DFT results

LiAg2Ga3O6 (#12); r2SCAN; low-frequency dielectric constant: 11.1
SnB2TiSe6 (#148); SevenNet-l3i5 (machine-learned potential); c44: 11.20 GPa; Voigt-Reuss-Hill Poisson ratio ν_VRH: 0.321; vL (polycrystal): 3.459 km s⁻¹; transverse acoustic velocity vT in polycrystalline form: 1.777 km s⁻¹; Debye temperature derived from elastic moduli: 204.2 K